Computed values

| Compound | System | Method | Remark | mid-film polar off-centering as a proportion of bulk, measured along the bulk off-centering direction [%] | Magnitude of the in-plane cation off-centering relative to the anions at the slab center [Å] | mid-slab polar offset of cations from anions in the direction of the positive surface [Å] |
|---|---|---|---|---|---|---|
| unsupported w-GaN(0001) film (P6_3mc, 6 cation layers) | (2×2) cell, OH⁻(ads) on the (+) face, H⁺(ads) on the (−) face, 1 of each per 35 Å² | r2SCAN+rVV10 | not checked against measurements; without spin, though a triplet is lower in r2SCAN+rVV10; it may have no barrier to the lower form; only metastable | 91 | 0.000 | 0.582 |
| freestanding (101)-oriented Hf0.5Zr0.5O2 thin film 8 cation layers thick, cut from the ferroelectric orthorhombic Pca2_1 phase | polarization along the c axis, alternating Hf/Zr layers, coverage of 1 HF per 37 Å² on each surface | r2SCAN+rVV10 | not checked against measurements; it may have no barrier to the lower form; only metastable | 51 | 0.154 | 0.054 |